[PBE0-D3(BJ)] gas-phase reaction Ba(guan)2 → Ba(guan) + guan, guan: N,N'-diisopropyl-2-dimethylamidoguanidinato: minimum Ba-N distance to the leaving ligand in the reactant = 2.608 Å, d_max(Ba-N) to the leaving ligand in the reactant = 2.665 Å, total Wiberg-Mayer bond index to the leaving ligand = 0.35, sum of Bader atomic charges over the leaving ligand in the reactant = -0.79 e, vertical electronic dissociation energy (unrelaxed fragments) = 438 kJ/mol